NpFeSi2 (#11) was studied in DFT (r2SCAN), where its energy above the lowest-energy combination of other phases equals -18 meV atom⁻¹ and its D(E_F) equals 0.54 per eV per atom.